Calculated properties

formula & symmetry & system & theory & result \\
\hline
MnIr & P4/mmm, tetragonal & - & PBEsol & theoretical band gap 0.00 eV \\
CoWSi & Pnma, orthorhombic & (100) surface, 12.0 Å thick film & PBE & average DOS within approximately ±0.2 eV of the Fermi level 0.846 states/eV per atom \\
zinc-blende gallium nitride & F$\bar{4}$3m, cubic & (110) surface, 4.8 Å thick film & Stillinger-Weber (force field) & surface energy 2.42 J m⁻² \\
wolframite-type scandium niobate & - & - & PBEsol & average volume per atom 11.5 Å³/atom \\